At the r²SCAN+rVV10 level, polar o-Hf0.5Zr0.5O2 with 6.25% of the cations replaced by Ba and 3.12% of the O sites left vacant as compensation (epitaxial constraint: polar phase (111), biaxial strain 0%, orientation of lowest energy for this phase, 1 SQS, Hf15Zr15Ba2O62) (remark: not checked against measurements) shows a total energy relative to the ferroelectric orthorhombic (Pca2_1) film of 0.0 meV per formula unit.
At the r²SCAN+rVV10 level, one Cr atom on free-standing pristine monolayer 1H-WSe2, at 4% biaxial tension (at its deepest site) shows a vertical distance from the sheet midplane of 0.01 Å, a net atomic charge of Cr from Bader analysis of 0.79 e, a Hirshfeld-partitioned spin magnetization on Cr of 1.41 μ_B, a net spin moment of 2 μ_B, a shortest Cr–W distance d_min of 2.39 Å and a shortest Cr–Se distance d_min of 2.51 Å.
According to r²SCAN ΔSCF on r²SCAN+rVV10 geometries, a surface Ti atom (bonded to 5 O, and to C of the adsorbate; 0.7 Å below the adsorbate-free surface's top heavy atom; one of 2 alike) beside intact adsorbed MgCp2 on clean (101) face of TiO2 in the anatase structure (surface concentration Γ = 0.86 nm⁻²) (remark: its lab check passed, but had no case like this; partly dissociated, with a bond stretched by over 18%; less sure, as electrons probably drifted into a level that the hole pulls down; less sure for a transition metal in a compound) has a Ti 2p3/2 chemical shift referenced to the substrate's own Ti 2p3/2 line of -0.47 eV and a Ti 2p3/2 core-level shift from the substrate line (final-state part only) of -0.28 eV.
At the rev-vdW-DF2 level, a 6-layer stack of BN in Ab Bc Ca Ab Ca Bc stacking (stacking listed bottom to top, anions in uppercase) (remark: not checked against measurements; this method probably binds layers somewhat too strongly) shows an interlayer binding energy per interface of 21.41 meV Å⁻².
According to binary-encounter-Bethe (BEB) theory on Hartree-Fock orbitals with an ωB97M-V threshold, gaseous InCl2(StBu) (name: (tert-butanethiolato)dichloroindium) (remark: this method missed its lab check) has a peak value of the total electron ionisation cross-section Q_ion of 23.0 Å².
According to DD-PBE0 on HSE06 geometries, Ca incorporated on the Zr sublattice in monoclinic zirconium(IV) oxide [P2_1/c, No. 14] (charge -1, spin 1/2, about C1 symmetry, nucleus: Zr with 7 O at 2.05 to 2.24 Å, 2.22 Å from the atom with the most spin) (remark: this charge is never the stable one) has an e²qQ/h (⁹¹Zr) of -28.3 MHz and a Voronoi spin population of the atom of -0.013 electrons.
At the HSE level, interstitial H near the interface of HfO2 on GaN(0001) (1.3 Å into the amorphous HfO2 from interface 1, the Ga face, (0001), of GaN against HfO2, bonded to 1 O at charge +1, bonded to 2 Hf at charge -1, Fermi level at the VBM of GaN, against H2 molecules) (remark: one site in one model; includes a wider rearrangement of the stack; not converged with the cell's size; not checked against measurements) shows a formation energy (q = -1) of 3.19 eV.
According to r²SCAN ΔSCF on r²SCAN+rVV10 geometries, an O atom (in CO; bonded to C) of the adsorbed product of the step Ni(CO)4 → Ni(CO)3* + CO* on pristine copper (111) substrate (surface concentration Γ = 1.14 nm⁻²) (remark: not checked against measurements; the product may have lower forms) has a BE(O 1s) + Φ(adsorbate-free surface) − BE(O 1s, O bonded to C in Ni(CO)4 gas) of -4.12 eV, an O 1s BE shift, initial-state part (adsorbate-free surface WF added, reference: O bonded to C in gas-phase Ni(CO)4) of -0.42 eV and an O 1s BE shift due to final-state effects, referenced to O bound to C in Ni(CO)4 vapor (WF of the adsorbate-free surface added to the BE) of -3.70 eV.
At the GGA-PBEsol level, rhodium at the coincidence-lattice interface of copper (111) with the nitrogen-terminated (111) face of TiN (1 solute per 0.66 nm², 4:3 surface unit cell match, twist angle 30°, TiN strain -2.4% and -2.4%) (remark: not checked against measurements; an idealized interface, with no sites tried inside the TiN) shows a segregation energy at the most stable site, relative to a substitutional site in bulk Cu (negative = favorable segregation) of 0.02 eV.
At the ωB97M-V/SMD//B3LYP-D4 level, the second transition state in the aqueous cleavage of the Si-Si bond of SiF3-Si(SiH3)(GeH3)2 (a cluster model of SiGe) by OH⁻ (3 further explicit waters, etchant at 1 mol/L, associative path; at this point: Si-Si breaks) shows a Si–Si(leaving group) Wiberg bond index of 0.20, an IAO partial charge of the central Si of 2.02 e and an IAO atomic charge on the departing Si atom of -0.42 e.
According to ωB97X-D3(BJ), gaseous Pt(CH2CHCH2)2(C2H5)I has a total dipole moment of 5.75 D.
According to r²SCAN, S on O's site next to interstitial O in α-quartz SiO2 [P3221] (in its lowest form at each charge) (remark: the supercell may bias an open shell's anisotropy; not checked against measurements) has a biaxial strain coefficient of the formation energy ((001) plane, tensile strain positive) in charge state +1, Fermi energy at the valence-band maximum of -144 meV/%, a strain derivative of the defect formation energy for uniaxial stress along [100] (tensile strain positive), charge state +1, EF at the VBM, minimum over defect orientations of -113 meV/% and a strain coefficient of the formation energy (tension positive) for uniaxial loading along [100] with free lateral relaxation, most positive over orientations, charge +1, Fermi level at EV of -29 meV/%.
According to PBE0-D3(BJ)//ωB97X-D3(BJ), the gas-phase ligand exchange TaH3Cp2 + AlCl3 → TaH3CpCl + AlCpCl2 (remark: not checked against measurements) has a ΔHTS (298 K, singlet, step 2 of 2, vs. separated reactants) of 65.7 kJ mol⁻¹.
According to PBEsol on r²SCAN geometries, Be diffusion by exchange with a vacancy in ScAl [Pm-3m, No. 221] (Sc sublattice, paired with V_Sc, rich limits at the elemental references or the onset of spontaneous vacancy formation, other compounds not considered) (remark: the same calculation in r2SCAN missed its lab check; the whole cell distorts, so it may depend on the cell's size; may not be converged with the cell's size; an upper bound; diffusion in real samples may be far faster) has an activation energy of diffusion with equilibrium vacancies, Sc-rich of 2.72 eV and an activation energy of diffusion with equilibrium vacancies, Al-rich of 1.78 eV.
At the r²SCAN+rVV10 level, SrO-terminated tetragonal SrTiO3 (001), originally clean, after adsorbing 5.0 HCl per square nanometre (simulation cell with a 1.21 nm² cross-section parallel to the surface) (remark: a rebuilt layer, which a real surface needn't reach) shows a mean Bader charge of lifted surface Sr bonded to 4 Cl from the added atoms, before modification of 1.61 e, an average Bader charge after modification on lifted surface Sr bonded to 4 added Cl of 1.62 e, a mean d(Sr–O) of intact back bonds before modification (lifted surface Sr bearing 4 added Cl) of 2.754 Å and a mean d(Sr–O) of intact back bonds after modification (lifted surface Sr bearing 4 added Cl) of 2.447 Å.
At the r²SCAN level, a Zn atom (bonded to 4 O; 2.56 Å from the defect) at an O vacancy holding two H (charge +2; as one H on metal and a hydroxyl; the missing O was bonded to 4 Zn; nearest metals Zn at 1.9 Å, Zn at 1.9 Å, Zn at 2.1 Å, Zn at 3.2 Å and Zn at 3.4 Å) in amorphous indium zinc oxide with an atomic In:Zn ratio of 1:3 (remark: not checked against measurements; a learned potential made the glass; without the cell's charged background, about 0.2 eV higher per unit of positive charge; with the core hole its sign may differ) shows a Zn 1s binding energy shift in the initial-state approximation, relative to the Zn mean in the pristine film of 0.28 eV and a Zn 1s BE shift (initial state only, same atom, defective minus pristine) of 0.05 eV.
According to r²SCAN, an In atom (bonded to 6 O at 2.10 to 2.36 Å) in a-In2O3 (quenched sample no. 5, free of defects) (remark: such values missed their lab check, which had only other elements; a learned potential made the glass) has a QCC C_Q for In-115 of 255 MHz and an asymmetry parameter η of the electric field gradient tensor of 0.83.
According to a mean-field microkinetic model on r²SCAN+rVV10//rev-vdW-DF2 (worse than guessing on published processes), thermal ALD of Ti5Si3 on Si/Ti-terminated Ti5Si3(0001) from Ti(N(CH3)2)2Cl2, then Si2H6 (doses: 10 Pa for 2 s then 100 Pa for 10 s, with 5 s purges) (remark: this model missed its lab check; growth from the precursor alone may be false; the model has no sink for the precursor's carbon, so any that stays limits growth; no growth of Ti5Si3, with solid SiC favoured; that may be false, as this functional puts deposition too far uphill; the precursor alone deposits more if its residues can form a compound) has a net growth per cycle (GPC) of Si at 400 °C of 0.00 atoms/nm² and a net growth per cycle (GPC) of Ti at 400 °C of 0.00 atoms/nm².
According to r²SCAN, a Zn atom (bonded to 4 O; to 5 O without the defect; 2.37 Å from the defect) at an O vacancy (charge 0; the missing O was bonded to 2 In and 1 Zn; nearest metals In at 1.7 Å, In at 2.2 Å, Zn at 2.4 Å, In at 3.0 Å and In at 3.1 Å) in amorphous multicomponent oxide with In, Ga and Zn cations in a mole ratio of 2:1:3 (remark: not checked against measurements; a learned potential made the glass; with the core hole its sign may differ) has a Zn 1s binding energy shift in the initial-state approximation, relative to the Zn mean in the pristine film of 0.25 eV and a Zn 1s BE shift (initial state only, same atom, defective minus pristine) of 0.69 eV.
According to r²SCAN, Mn incorporated on the Zn sublattice in sphalerite (zinc monosulfide) (most stable configuration of each charge state) (remark: not checked against measurements) has a diagonal component of the isotropic elastic dipole tensor, P11 = P22 = P33 (charge state 0, positive for lattice expansion) of 2.1 eV.
According to r²SCAN on HSE06 geometries, a complex of W incorporated on the Hf sublattice and S incorporated on the O sublattice in monoclinic hafnium(IV) oxide (charge 0, spin 1, on the O site with 3 Hf at a mean 2.08 Å, about C1 symmetry, nucleus: Hf with 7 O at 2.04 to 2.23 Å, 3.49 Å from the atom with the most spin) has a Voronoi spin population of the atom of 0.004 electrons.
According to r²SCAN, a complex of an O interstitial defect and B incorporated on the Ge sublattice in zinc blende SiGe [F-43m, No. 216] (an ordered alloy, charge -1, Cs symmetry, local vibrational mode: the 5th highest of 11, mostly of atoms other than the defect's O and B) has a kinetic energy fraction of the mode localized on the larger contributor of the 2 Si neighbors at 2.10 Å from the defect B of 0.24, a mode KE fraction on one Si at 2.10 Å from defect B (lower of 2 values) of 0.20, a fraction of the mode's kinetic energy on a Si atom 2.11 Å from the defect's B atom of 0.15, a fraction of the mode's kinetic energy on a Si atom 1.59 Å from the defect's O atom of 0.09 and a fractional contribution of the defect's oxygen atom to the kinetic energy of the mode of 0.02.
According to r²SCAN, Ta interstitial in a-W64B20N16 (relaxation started from the biggest holes in the network, averaged over sites) (remark: this method missed its lab check; a learned potential made the glass; other atoms move most in some hops; single hops understate the barrier to diffusion) has an activation energy of the lowest-barrier elementary jump of 2.32 eV and a solution energy at the saddle point of the lowest-barrier hop, relative to bulk Ta of 2.69 eV.
According to HSE, an O vacancy with added N near the interface of amorphous HfO2 on amorphous SiO2 (5.5 Å into the amorphous HfO2 from interface 1) (remark: one site in one model; the passivant doesn't stay bonded at the defect; the defect moves or rebonds away from this site; includes a wider rearrangement of the stack; an unsure charge correction; this method missed its lab check) has a (+5/+4) charge transition level above the VBM of amorphous HfO2 of 1.85 eV.
According to DD-r²SCAN, a complex of Zn incorporated on the Al sublattice and Y incorporated on the Al sublattice in alpha-aluminum(III) oxide [R-3c, No. 167] (most stable configuration of each charge state) (remark: the supercell may bias an open shell's anisotropy; not checked against measurements) has a biaxial strain coefficient of the formation energy ((001) plane, tensile strain positive) in charge state +1, Fermi energy at the valence-band maximum of -571 meV/%, a strain derivative of the defect formation energy for uniaxial stress along [100] (tensile strain positive), charge state +1, EF at the VBM, minimum over defect orientations of -244 meV/% and a strain coefficient of the formation energy (tension positive) for uniaxial loading along [100] with free lateral relaxation, most positive over orientations, charge +1, Fermi level at EV of -165 meV/%.
At the optB88-vdW//rev-vdW-DF2 level, the reaction Hf(CH3)2* + H* → Hf(CH3)* + CH4* on Hf/N-terminated HfN(100) (remark: this method puts whole depositions too far uphill) shows a reaction energy E_rxn, non-interacting separate adsorbates of 1.16 eV.
According to rev-vdW-DF2, the band of the umbrella of CH3 bonded to Al and Rh (one mode per cell) at the reacting site before the step Cl* + AlMe2* → AlMe2Cl (earlier: AlMe2Cl monomer dissociates at its bond to Cl) on pristine Rh(111) slab (cell covering 1.0 square nanometres) (remark: such values missed their lab check in r2SCAN+rVV10) has a ν̃_harm of 1168 cm-1.
At the HSE level, a complex of vanadium incorporated on the Si sublattice and F incorporated on the C sublattice in 4H-carborundum [P6_3mc, No. 186] (4H polytype, charge +2, spin 1, on the hexagonal site of C and the quasi-cubic site of Si, about C1 symmetry, nucleus: F with 1 Si at 1.86 Å and 1 V at 2.06 Å, part of the defect, 2.06 Å from the atom with the most spin) (remark: in a test radical the isotropic part was over 25% off the all-electron value) shows a smallest-magnitude principal value of the ¹⁹F hyperfine tensor of 8.92 MHz, a principal fluorine-19 hyperfine coupling of intermediate magnitude of -9.90 MHz, a principal value of A(¹⁹F) with the largest magnitude of 18.1 MHz and a core-electron contribution A1c to the ¹⁹F Fermi contact term of -4.34 MHz.
At the LAK on r²SCAN geometries level, an O atom (bonded to 1 Ga and 3 Zn; 3.93 Å from the defect) at interstitial H (charge -1; as H on metal; nearest metals Zn at 1.7 Å, Zn at 1.8 Å, Ga at 3.1 Å, Zn at 3.1 Å and Ga at 3.2 Å) in amorphous multicomponent oxide with In, Ga and Zn cations in a mole ratio of 3:2:1 (remark: such values missed their lab check; a learned potential made the glass; usually not the lowest form at this charge) shows a ¹⁷O quadrupole coupling constant (C_Q) of -2.09 MHz.
At the RPBE//rev-vdW-DF2 level, the ligand dissociation step CoO(Me-amd)(ad) → CoO(ad) + Me-amd(ad) on cobalt (0001) (Me-amd: N,N'-dimethylacetamidinate) (remark: the saddle has no imaginary mode on a rigid slab) shows an activation energy from the adsorbed reactant of 0.98 eV.
At the PBEsol on r²SCAN geometries level, Zn diffusion by exchange with a vacancy in Ta2AlC [P6_3/mmc, No. 194] (substituting for Al, as a complex with a vacant Al site) (remark: the same calculation in r2SCAN missed its lab check; diffusion in real samples may be far faster) shows an equilibrium-vacancy diffusion activation energy with μ_Al set to bulk Al of 3.74 eV.
At the r²SCAN+rVV10//rev-vdW-DF2 level, SiH4* decomposition to SiH3* and H* on the (111) face of iridium carrying 1.9 acetylacetonate groups per square nanometer (1.61 nm² cell, acac: acetylacetonate) (remark: the same calculation in rev-vdW-DF2 missed its lab check on clean surfaces' barriers; the path may rise further; any barrier to entering the layer is left out; only an estimate, as no saddle converged) shows an ETS − E(gas-phase reactant) of -0.02 eV.